Computed values

Formula, System, Method, Remark, ³³S NQCC [MHz], Asymmetry parameter η, Voronoi atomic spin population ρ [electrons], s-orbital spin population in the atom's PAW sphere [electrons], p-orbital spin population in the atom's PAW sphere [electrons], Nd↑ − Nd↓ in the atom's PAW sphere [electrons]
monoclinic hafnia, "Ca_Hf–S_O center, charge -1, spin 1/2, on the O site with 3 Hf at a mean 2.08 Å, about C1 symmetry, nucleus: S with 2 O at 2.35 to 2.57 Å, 3 Hf at 2.43 to 2.75 Å and 1 Ca at 2.90 Å, part of the defect and with the most spin", HSE06, this charge is never the stable one, -31.6, 0.12, 0.585, 0.014, 0.387, 0.003